SiGe (space group P3m1); HSE06; calculated minimum direct band gap: 1.442 eV